Relaxed structures from a DFT study of Te on Si's site at the perfect screw dislocation in Si (Fd-3m)

They can include metastable forms and reference structures, such as a clean host or a free molecule. Learned potentials proposed many of the starting structures, and made any amorphous part.

The defect in the dipole's cell (Si575Te), relaxed in r2SCAN:
576
Lattice="20.3435 -18.8596 1.9249 19.8426 18.8596 -1.9245 0 0 15.3992" pbc="T T T"
Si 28.88 9.838 -0.923
Si 13.285 8.963 -0.699
Si 26.65 9.085 -0.713
Si 13.279 6.608 -0.63
Si 15.507 9.762 -0.561
Si 24.413 13.012 -0.569
Si 17.765 5.868 -0.463
Si 24.431 5.929 -0.514
Si 19.975 9.035 -0.494
Si 22.195 9.844 -0.529
Si 15.509 12.118 -0.538
Si 22.191 12.202 -0.485
Si 17.725 12.929 -0.457
Si 19.982 6.679 -0.446
Si 17.791 3.516 -0.319
Si 17.707 15.285 -0.333
Si 19.917 16.101 -0.302
Si 19.853 18.453 -0.059
Si 15.736 0.363 -0.027
Si 39.063 0.382 -0.005
Si 13.571 -0.451 0.051
Si 5.596 0.444 0.079
Si 28.794 0.547 0.291
Si 24.649 -3.501 0.393
Si 13.504 -2.809 0.364
Si 5.486 2.788 0.356
Si 34.506 3.486 0.372
Si 26.871 -2.688 0.531
Si 32.283 2.664 0.552
Si 7.717 3.511 0.606
Si 11.304 -6.013 0.731
Si 11.318 -3.695 0.651
Si 7.71 5.885 0.7
Si 29.146 -6.667 0.828
Si 29.981 6.772 0.947
Si 9.925 6.653 1.046
Si 9.925 9.017 0.963
Si 29.998 9.107 0.985
Si 9.049 -6.668 1.061
Si 31.361 -5.896 1.165
Si 27.742 6.033 1.213
Si 12.161 9.761 1.18
Si 31.356 -3.517 1.25
Si 12.204 2.678 1.349
Si 27.654 3.714 1.333
Si 14.41 5.841 1.342
Si 25.541 9.858 1.258
Si 25.543 12.221 1.311
Si 6.764 -2.659 1.382
Si 16.635 6.634 1.435
Si 23.319 6.71 1.42
Si 16.632 8.986 1.376
Si 23.316 9.067 1.383
Si 18.849 9.799 1.427
Si 14.383 12.909 1.365
Si 4.547 -3.485 1.499
Si 33.587 -2.792 1.481
Si 14.425 3.484 1.492
Si 21.102 5.901 1.489
Si 18.844 12.154 1.462
Si 21.06 12.964 1.461
Si 10.286 -0.546 1.605
Si 18.912 2.732 1.642
Si 25.503 2.801 1.579
Si 21.121 3.545 1.627
Si 21.036 15.318 1.594
Si 33.469 -0.44 1.741
Si 23.334 -0.384 1.923
Si 2.199 0.416 1.899
Si 12.406 0.355 1.886
Si 18.99 0.383 1.907
Si 25.496 0.437 1.851
Si 35.696 0.362 1.879
Si 16.783 -0.431 1.957
Si 6.678 -0.335 2.026
Si 19.165 -16.126 2.18
Si 21.373 -15.306 2.199
Si 21.279 -3.541 2.209
Si 16.834 -2.783 2.188
Si 35.643 2.705 2.244
Si 21.347 -12.951 2.333
Si 19.089 -6.699 2.341
Si 21.307 -5.895 2.349
Si 14.621 -3.583 2.295
Si 23.49 -2.726 2.254
Si 4.362 3.576 2.282
Si 16.88 -12.215 2.381
Si 23.565 -12.146 2.407
Si 16.874 -9.857 2.431
Si 23.565 -9.789 2.439
Si 19.096 -9.056 2.384
Si 14.632 -5.936 2.429
Si 14.657 -13.015 2.481
Si 25.792 -6.627 2.509
Si 10.154 -2.767 2.519
Si 12.406 -9.07 2.646
Si 25.785 -8.982 2.574
Si 12.415 -6.725 2.645
Si 28.043 -3.494 2.573
Si 31.13 3.498 2.581
Si 28.029 -5.862 2.693
Si 8.814 2.87 2.653
Si 31.141 5.865 2.74
Si 28.798 0.563 2.813
Si 8.711 0.565 2.931
Si 11.058 5.849 3.039
Si 28.874 9.875 2.955
Si 32.509 -6.747 3.088
Si 7.932 -5.855 3.053
Si 28.885 2.87 3.109
Si 7.945 -3.488 3.162
Si 30.254 -2.771 3.202
Si 11.061 3.483 3.181
Si 13.283 6.632 3.225
Si 26.647 6.738 3.193
Si 13.278 8.993 3.154
Si 26.651 9.094 3.172
Si 15.51 9.763 3.279
Si 22.191 9.837 3.32
Si 15.508 12.113 3.293
Si 24.408 13.002 3.273
Si 34.715 -3.592 3.401
Si 17.758 5.862 3.387
Si 24.428 5.94 3.35
Si 19.976 6.674 3.402
Si 19.971 9.029 3.354
Si 22.188 12.194 3.362
Si 17.722 12.93 3.389
Si 36.928 -2.789 3.527
Si 3.4 -2.719 3.479
Si 15.563 2.697 3.476
Si 17.779 3.508 3.53
Si 24.418 3.585 3.497
Si 17.703 15.286 3.511
Si 19.912 16.101 3.548
Si 22.221 2.766 3.584
Si 26.767 -0.342 3.718
Si 3.246 -0.378 3.813
Si 36.877 -0.434 3.753
Si 15.608 0.356 3.832
Si 22.289 0.415 3.837
Si 32.5 0.364 3.806
Si 39.083 0.382 3.817
Si 19.841 18.452 3.808
Si 13.382 -0.456 3.934
Si 20.101 -0.405 3.862
Si 5.409 0.439 3.896
Si 22.497 -16.094 4.097
Si 18.022 -15.345 4.13
Si 17.952 -3.57 4.129
Si 20.163 -2.756 4.105
Si 30.388 -0.549 4.117
Si 24.637 -3.489 4.239
Si 13.491 -2.799 4.214
Si 5.475 2.796 4.206
Si 34.508 3.487 4.238
Si 18.005 -12.988 4.281
Si 24.686 -12.93 4.334
Si 20.226 -12.18 4.268
Si 20.22 -9.823 4.31
Si 22.442 -9.018 4.35
Si 15.754 -6.724 4.34
Si 22.438 -6.659 4.298
Si 17.973 -5.924 4.26
Si 15.754 -9.08 4.373
Si 24.661 -5.851 4.391
Si 26.857 -2.669 4.353
Si 32.286 2.679 4.405
Si 13.529 -12.234 4.453
Si 26.909 -12.15 4.503
Si 13.534 -9.881 4.516
Si 26.91 -9.795 4.515
Si 11.258 -3.516 4.467
Si 7.658 3.686 4.492
Si 11.263 -5.888 4.571
Si 7.668 6.004 4.566
Si 29.148 -6.687 4.682
Si 30.017 6.66 4.733
Si 29.14 -9.045 4.758
Si 9.929 9.022 4.814
Si 30.015 9.026 4.796
Si 9.041 -6.632 4.935
Si 9.921 6.665 4.891
Si 31.401 -6.026 5.001
Si 31.416 -3.707 5.067
Si 27.8 5.892 5.059
Si 12.159 9.769 5.057
Si 25.523 9.883 5.112
Si 6.773 -2.691 5.205
Si 12.213 2.65 5.228
Si 27.804 3.516 5.157
Si 14.408 5.83 5.19
Si 16.629 8.991 5.226
Si 23.307 9.071 5.237
Si 25.527 12.236 5.168
Si 14.398 12.869 5.212
Si 4.553 -3.501 5.338
Si 33.607 -2.829 5.335
Si 14.432 3.468 5.346
Si 21.093 5.905 5.341
Si 16.632 6.634 5.286
Si 23.309 6.714 5.276
Si 18.849 9.8 5.276
Si 18.845 12.157 5.308
Si 21.064 12.968 5.308
Si 25.574 2.787 5.401
Si 21.043 15.324 5.439
Si 8.691 0.534 5.452
Si 18.899 2.733 5.493
Si 21.105 3.551 5.482
Si 33.674 -0.47 5.627
Si 6.572 -0.368 5.732
Si 18.969 0.382 5.735
Si 25.688 0.441 5.665
Si 35.834 0.353 5.738
Si 16.779 -0.436 5.761
Si 23.463 -0.375 5.764
Si 2.202 0.413 5.795
Si 12.301 0.326 5.88
Si 19.161 -16.128 6.013
Si 21.374 -15.315 6.041
Si 16.825 -2.786 6.029
Si 14.615 -3.593 6.14
Si 21.289 -3.532 6.063
Si 23.505 -2.718 6.111
Si 35.675 2.694 6.084
Si 4.359 3.575 6.135
Si 21.352 -12.959 6.18
Si 16.879 -12.212 6.231
Si 19.097 -9.051 6.236
Si 19.093 -6.695 6.194
Si 21.313 -5.888 6.201
Si 14.657 -13.015 6.334
Si 23.571 -12.155 6.256
Si 16.875 -9.855 6.282
Si 23.564 -9.799 6.288
Si 14.63 -5.947 6.268
Si 25.791 -9.017 6.417
Si 12.406 -6.726 6.444
Si 25.786 -6.655 6.353
Si 28.01 -3.506 6.393
Si 8.821 2.756 6.36
Si 12.403 -9.083 6.46
Si 28.011 -5.872 6.535
Si 10.162 -2.876 6.514
Si 31.128 3.476 6.477
Si 30.364 -0.586 6.636
Si 31.136 5.849 6.598
Si 10.267 -0.571 6.786
Si 28.889 9.818 6.774
Si 7.911 -5.842 6.921
Si 30.26 -2.893 6.909
Si 11.04 5.845 6.883
Si 32.507 -6.738 6.985
Si 7.913 -3.481 7.048
Si 11.028 3.478 7.005
Si 26.654 6.728 6.985
Si 13.284 8.962 7.001
Si 26.654 9.078 6.986
Si 28.914 2.763 7.101
Si 13.278 6.607 7.07
Si 15.508 9.758 7.136
Si 24.408 13.014 7.135
Si 34.739 -3.652 7.232
Si 17.762 5.872 7.239
Si 24.439 5.927 7.186
Si 19.971 9.037 7.208
Si 22.19 9.847 7.174
Si 15.511 12.111 7.155
Si 22.187 12.205 7.217
Si 17.726 12.923 7.242
Si 3.416 -2.719 7.322
Si 15.576 2.704 7.336
Si 24.452 3.572 7.321
Si 19.979 6.681 7.257
Si 36.933 -2.805 7.38
Si 22.239 2.765 7.416
Si 17.785 3.519 7.386
Si 17.709 15.278 7.364
Si 19.917 16.097 7.395
Si 32.416 0.29 7.504
Si 36.895 -0.454 7.638
Si 22.291 0.412 7.641
Si 19.858 18.448 7.638
Si 3.374 -0.376 7.673
Si 20.084 -0.405 7.689
Si 26.67 -0.373 7.708
Si 15.735 0.363 7.674
Si 39.078 0.375 7.686
Si 13.57 -0.452 7.752
Si 5.597 0.444 7.779
Si 22.493 -16.093 7.951
Si 18.041 -15.342 7.975
Si 17.944 -3.565 7.976
Si 20.156 -2.755 7.951
Si 28.792 0.532 7.974
Si 18.011 -12.988 8.126
Si 20.229 -12.18 8.113
Si 22.438 -6.665 8.148
Si 17.966 -5.921 8.109
Si 24.645 -3.507 8.091
Si 13.504 -2.81 8.065
Si 5.485 2.788 8.054
Si 34.529 3.469 8.066
Si 24.688 -12.93 8.193
Si 20.221 -9.825 8.157
Si 15.75 -9.081 8.223
Si 22.443 -9.021 8.197
Si 15.746 -6.724 8.19
Si 24.661 -5.865 8.238
Si 26.866 -2.701 8.226
Si 32.331 2.598 8.231
Si 13.521 -12.227 8.301
Si 7.717 3.51 8.305
Si 26.903 -12.13 8.402
Si 13.521 -9.863 8.362
Si 26.907 -9.781 8.392
Si 11.304 -6.016 8.43
Si 11.318 -3.697 8.351
Si 7.709 5.884 8.4
Si 29.144 -6.677 8.526
Si 29.143 -9.04 8.61
Si 30.019 6.665 8.593
Si 9.924 6.652 8.746
Si 9.925 9.015 8.664
Si 30.021 9.03 8.653
Si 9.053 -6.681 8.763
Si 31.362 -5.916 8.864
Si 31.362 -3.545 8.948
Si 27.764 6.006 8.9
Si 12.161 9.757 8.882
Si 27.755 3.686 8.976
Si 14.408 5.843 9.043
Si 25.543 9.853 8.955
Si 25.543 12.218 9.009
Si 6.76 -2.653 9.085
Si 12.201 2.678 9.05
Si 16.632 6.639 9.138
Si 23.323 6.708 9.119
Si 16.627 8.994 9.082
Si 23.317 9.066 9.081
Si 18.846 9.802 9.13
Si 14.392 12.886 9.069
Si 4.544 -3.482 9.202
Si 33.625 -2.906 9.15
Si 14.421 3.485 9.194
Si 21.104 5.901 9.188
Si 18.84 12.156 9.166
Si 21.056 12.966 9.163
Si 10.285 -0.545 9.306
Si 18.914 2.733 9.342
Si 25.568 2.792 9.253
Si 21.126 3.545 9.325
Si 21.03 15.32 9.297
Si 33.556 -0.59 9.358
Si 25.51 0.432 9.548
Si 23.343 -0.383 9.623
Si 35.732 0.325 9.562
Si 2.201 0.415 9.599
Si 12.404 0.356 9.586
Si 18.99 0.383 9.607
Si 16.783 -0.432 9.657
Si 6.674 -0.332 9.729
Si 19.174 -16.133 9.858
Si 21.378 -15.307 9.89
Si 21.281 -3.541 9.909
Si 16.832 -2.785 9.888
Si 35.699 2.675 9.897
Si 21.346 -12.952 10.031
Si 19.088 -6.701 10.04
Si 21.308 -5.896 10.048
Si 14.62 -3.588 9.995
Si 23.493 -2.726 9.953
Si 4.361 3.576 9.981
Si 16.88 -12.222 10.077
Si 23.564 -12.148 10.106
Si 16.873 -9.863 10.13
Si 23.564 -9.791 10.138
Si 19.095 -9.058 10.083
Si 14.631 -5.943 10.126
Si 14.657 -13.029 10.17
Si 25.79 -6.632 10.209
Si 10.153 -2.767 10.217
Si 31.099 3.502 10.218
Si 12.411 -9.086 10.336
Si 25.784 -8.986 10.274
Si 12.415 -6.738 10.341
Si 28.038 -3.504 10.264
Si 28.027 -5.87 10.39
Si 8.812 2.871 10.354
Si 28.819 0.558 10.491
Si 31.155 5.862 10.468
Si 8.709 0.566 10.633
Si 28.886 9.844 10.623
Si 7.931 -5.857 10.747
Si 11.057 5.849 10.74
Si 32.511 -6.753 10.792
Si 28.888 2.858 10.836
Si 7.944 -3.49 10.86
Si 30.252 -2.792 10.893
Si 11.059 3.484 10.883
Si 13.282 6.633 10.927
Si 26.661 6.721 10.882
Si 13.277 8.995 10.859
Si 26.659 9.079 10.861
Si 24.438 5.933 11.043
Si 15.507 9.77 10.99
Si 22.191 9.837 11.019
Si 15.504 12.123 11.013
Si 24.408 13.001 10.97
Si 34.73 -3.626 11.107
Si 17.757 5.864 11.086
Si 19.976 6.674 11.101
Si 19.971 9.03 11.054
Si 22.188 12.194 11.062
Si 17.72 12.933 11.096
Si 36.934 -2.802 11.227
Si 3.395 -2.717 11.181
Si 15.562 2.696 11.174
Si 17.779 3.508 11.227
Si 24.453 3.578 11.173
Si 17.699 15.289 11.222
Si 22.244 2.765 11.271
Si 19.909 16.104 11.254
Si 26.784 -0.34 11.418
Si 32.598 0.071 11.374
Si 3.242 -0.377 11.516
Si 36.889 -0.447 11.454
Si 15.606 0.355 11.531
Si 22.295 0.415 11.535
Si 39.091 0.375 11.517
Si 19.835 18.453 11.518
Si 13.381 -0.458 11.633
Si 20.105 -0.405 11.56
Si 5.405 0.441 11.599
Si 22.496 -16.095 11.794
Si 18.06 -15.35 11.819
Si 17.953 -3.57 11.828
Si 20.165 -2.756 11.805
Si 30.401 -0.574 11.784
Si 24.642 -3.487 11.938
Si 13.49 -2.802 11.912
Si 5.471 2.798 11.908
Si 34.734 3.547 11.898
Si 18.005 -12.992 11.979
Si 24.686 -12.93 12.033
Si 20.226 -12.181 11.967
Si 20.22 -9.823 12.009
Si 22.443 -9.018 12.049
Si 15.754 -6.725 12.039
Si 22.44 -6.658 11.998
Si 17.973 -5.925 11.959
Si 26.865 -2.668 12.05
Si 13.537 -12.235 12.142
Si 15.756 -9.083 12.072
Si 24.663 -5.85 12.09
Si 26.909 -12.15 12.204
Si 13.534 -9.881 12.217
Si 26.91 -9.795 12.215
Si 11.258 -3.521 12.164
Si 7.656 3.687 12.193
Si 11.264 -5.895 12.265
Te 32.327 2.58 12.259
Si 7.668 6.006 12.266
Si 29.148 -6.686 12.383
Si 30.007 6.686 12.442
Si 29.139 -9.044 12.459
Si 9.929 9.025 12.515
Si 30.007 9.044 12.493
Si 9.046 -6.655 12.614
Si 9.921 6.668 12.592
Si 31.401 -6.024 12.703
Si 31.417 -3.704 12.77
Si 27.798 5.895 12.767
Si 12.159 9.775 12.759
Si 25.528 9.877 12.802
Si 6.772 -2.691 12.901
Si 12.213 2.649 12.927
Si 27.797 3.522 12.877
Si 14.409 5.83 12.89
Si 16.629 8.992 12.93
Si 23.312 9.067 12.931
Si 25.53 12.231 12.861
Si 14.39 12.898 12.933
Si 4.552 -3.501 13.037
Si 33.615 -2.853 13.035
Si 14.432 3.468 13.046
Si 21.096 5.904 13.036
Si 16.632 6.634 12.987
Si 23.313 6.71 12.969
Si 18.85 9.801 12.978
Si 18.846 12.158 13.012
Si 21.065 12.969 13.009
Si 25.568 2.79 13.104
Si 21.043 15.326 13.141
Si 8.691 0.534 13.152
Si 18.905 2.732 13.185
Si 21.114 3.549 13.169
Si 33.689 -0.509 13.341
Si 6.571 -0.367 13.432
Si 35.837 0.35 13.429
Si 18.97 0.381 13.431
Si 25.696 0.444 13.365
Si 16.78 -0.435 13.459
Si 23.469 -0.373 13.463
Si 2.197 0.414 13.5
Si 12.301 0.325 13.579
Si 19.172 -16.135 13.715
Si 21.38 -15.316 13.742
Si 16.826 -2.785 13.728
Si 14.615 -3.591 13.839
Si 21.293 -3.53 13.762
Si 23.511 -2.716 13.811
Si 35.698 2.689 13.819
Si 4.357 3.576 13.838
Si 21.352 -12.959 13.88
Si 16.89 -12.205 13.934
Si 19.101 -9.048 13.935
Si 19.095 -6.692 13.894
Si 21.315 -5.886 13.9
Si 14.655 -12.98 14.038
Si 23.571 -12.154 13.956
Si 16.878 -9.846 13.985
Si 23.566 -9.797 13.988
Si 14.63 -5.945 13.967
Si 25.793 -9.013 14.117
Si 12.405 -6.723 14.143
Si 25.789 -6.65 14.053
Si 28.015 -3.492 14.094
Si 8.821 2.757 14.059
Si 12.4 -9.079 14.16
Si 28.015 -5.862 14.235
Si 10.163 -2.878 14.21
Si 30.368 -0.55 14.319
Si 31.097 6.031 14.375
Si 10.267 -0.573 14.484
Si 30.9 3.744 14.49
Si 7.915 -5.852 14.606
Si 30.264 -2.862 14.604
Si 11.041 5.845 14.582
Si 32.505 -6.73 14.69
Si 7.915 -3.489 14.738
Si 11.029 3.478 14.704
Si 26.643 6.736 14.687
Si 28.796 2.81 14.893
Si 34.721 -3.61 14.971
Si 3.417 -2.719 15.022
Si 15.58 2.704 15.033
Si 24.434 3.574 15.02
Si 36.924 -2.789 15.09
Si 22.227 2.765 15.112
Si 32.412 0.355 15.17
Si 22.29 0.412 15.338
Si 3.373 -0.376 15.374
Si 20.084 -0.405 15.386
Si 26.672 -0.358 15.414
Si 36.873 -0.437 15.356
Si 20.157 -2.754 15.65
Si 22.49 -16.092 15.657
Si 18.06 -15.34 15.68
Si 17.945 -3.562 15.674
Si 18.013 -12.985 15.832
Si 20.231 -12.179 15.814
Si 22.44 -6.662 15.848
Si 17.968 -5.917 15.809
Si 24.688 -12.928 15.893
Si 20.223 -9.823 15.858
Si 15.752 -9.07 15.926
Si 22.445 -9.018 15.897
Si 15.747 -6.715 15.891
Si 24.663 -5.86 15.938
Si 13.52 -12.199 16.022
Si 26.904 -12.127 16.102
Si 13.521 -9.839 16.067
Si 26.909 -9.777 16.092
Si 29.145 -9.032 16.31
